Calculated properties

| compound | space group | case | functional | volume [Å^3/atom] |
|---|---|---|---|---|
| Ag2AlInTe4 | I-4 | -1.6% (001) biaxial strain | r2SCAN | 32 |
| HfZr2VSe8 | P3m1 | - | rev-vdW-DF2 | 24 |